Calculated properties

gaseous W(OMe)⁺, quintet, cation of: methoxotungsten by B2GP-PLYP-D3(BJ)//ωB97X-D3(BJ) -> relative electronic energy of the triplet (quintet = 0) 0.35 eV
initially unpassivated ruthenium (0001) surface with nitrogen adsorbed to an areal density of 5.3 atoms/nm², 0.76 nm² surface cell by rev-vdW-DF2//r2SCAN+rVV10 (remark: r2SCAN+rVV10 missed its lab check on level shifts) -> electron work function 5.64 eV, ΔΦ relative to the unmodified surface 0.41 eV
tetragonal (P42/nmc) HfO2 with Al on 12.5% of the cation sites and compensating vacancies on 3.12% of the O sites, clamped to the polar phase's (001) plane at -2% biaxial strain, in its own lowest orientation, one quasi-random Hf28Al4O62 cell by DFT-LDA (remark: not checked against measurements; the tetragonal cell is distorted, and is tetragonal only on average) -> tr(ε<sub>∞</sub>)/3 4.88
amorphous Al<sub>2</sub>O<sub>3</sub> with 7.2 OH per 100 Å² of surface, SnCl4 adsorbed, 1.11 nm² supercell by transition-state theory on r2SCAN+rVV10 (remark: not checked against measurements; one patch of a glass that a learned potential made; the slab has a lower form) -> Arrhenius E<sub>des</sub> for intact molecular desorption at 250 °C 1.49 eV, log10 of the frequency factor for molecular desorption in s⁻¹ at 250 °C 17.7, base-10 logarithm of the rate constant for desorption of the intact molecule in s⁻¹ at 150 °C -0.1, base-10 logarithm of the rate constant for desorption of the intact molecule in s⁻¹ at 250 °C 3.3, base-10 logarithm of the rate constant for desorption of the intact molecule in s⁻¹ at 350 °C 5.6, base-10 logarithm of the rate constant for desorption of the intact molecule in s⁻¹ at 450 °C 7.3
beta-silicon nitride in P6<sub>3</sub>/m, Na atom occupying a Si lattice site, q = -3, defect density 1×10²⁰ cm⁻³, without phonon-carrier scattering, orientational average by HSE06 (partly with r2SCAN force constants) + T-matrix and Boltzmann transport (remark: the same calculation in r2SCAN missed its lab check on dopants that give free carriers; the defect's scattering is probably a little low; this method makes the pure crystal's conductivity far too high) -> Δ(1/κ) at 300 K 10 m K/kW
monoclinic gallium oxide, Fe atom occupying a Ga lattice site, Ga site type: 6 × O at mean 2.00 Å, spin polarization 5 μB at q = 0 and 4 μB at q = -1 by HSE06 + one-dimensional multiphonon theory (remark: this level is far from its measurements; such values missed their lab check badly, and real capture can be far faster) -> electron capture cross-section σ<sub>n</sub> at 300 K via direct multiphonon emission, defect charge q = 0 before capture 6.7e-17 cm², electron capture cross-section σ<sub>n</sub> at 150 K via direct multiphonon emission, defect charge q = 0 before capture 7.2e-17 cm², electron capture cross-section σ<sub>n</sub> at 450 K via direct multiphonon emission, defect charge q = 0 before capture 7.1e-17 cm², electron trapping coefficient at 300 K via direct multiphonon emission, trap charge state 0 prior to capture 1.5e-09 cm³/s, apparent activation energy for thermally activated electron capture, from σ<sub>n</sub>(T) near 300 K, capture at charge 0 0.00 eV
α-cristobalite SiO2(101) with 2.4 OSiMe3 and 2.4 OH per nm², etch step (*O)Si(CH3)3 + H2O(g) → (*O)Si(CH3)2(OH) + CH4(g) (H2O replacing CH3), 1.63 nm² cell by transition-state theory on ωB97M-V//r2SCAN+rVV10 with a CCSD(T) cluster correction (remark: r2SCAN+rVV10 missed its lab check on barriers) -> common logarithm of the reaction frequency per free site in s⁻¹ at 250 °C, gas supplied at 1 Torr -14.5, common logarithm of the reaction frequency per free site in s⁻¹ at 600 °C, gas supplied at 1 Torr -7.9, log10 of the unimolecular rate constant in s⁻¹ at 25 °C, adsorbed state to transition state -27.5, log10 of the unimolecular rate constant in s⁻¹ at 250 °C, adsorbed state to transition state -10.3, log10 of the unimolecular rate constant in s⁻¹ at 600 °C, adsorbed state to transition state -1.2
MgOs3B4 in Cmcm, r2SCAN structure, axes a < c < b by GGA-PBEsol -> G/A (ballistic) across (111) 0.459 ×10¹⁵ S/m²
Sc-for-Hf substitution at the (100)-plane 180° ferroelectric domain wall in o-phase (Pca2_1) HfO<sub>2</sub>, with the tetragonal pattern reversed and the polar layers in register, charge -1, defect at (0, 0, 0) of the non-polar parent's cell, one defect per 51 Å² of wall, wall moving with oxygen crossing the cation plane by PBEsol on r2SCAN+rVV10 geometries (remark: not checked against measurements) -> energy barrier for moving the defect-free domain wall over the same wall area 0.103 eV
low-density amorphous InGaZnO<sub>4</sub> (4.75 g/cm³), O atom (bonded to 2 In and 2 Zn; 3.76 Å from the defect) at interstitial H (charge +1; as a hydroxyl; nearest metals In at 2.6 Å, In at 2.6 Å, Ga at 2.8 Å, Zn at 3.4 Å and In at 3.5 Å) by LAK on r2SCAN geometries (remark: such values missed their lab check; a learned potential made the glass) -> nuclear quadrupole coupling constant C_Q of ¹⁷O 2.46 MHz
splitting of chemisorbed AlH(CH<sub>3</sub>) into adsorbed Al(CH<sub>3</sub>) and a hydrogen adatom on Al-terminated Al<sub>3</sub>Ta(110) by harmonic transition-state theory on r2SCAN+rVV10//rev-vdW-DF2 (remark: the same calculation in rev-vdW-DF2 missed its lab check on barriers) -> 200 °C forward rate constant, log10(k/s⁻¹) 6.2, 300 °C forward rate constant, log10(k/s⁻¹) 7.6, 400 °C forward rate constant, log10(k/s⁻¹) 8.6
Si(100) (2×1) reconstructed surface with every dimer atom capped by one H, butanal adsorbed, 1.18 nm² supercell by optB88-vdW//r2SCAN+rVV10 (remark: not checked against measurements) -> adsorption energy for molecular (undissociated) adsorption, negative if favorable -0.46 eV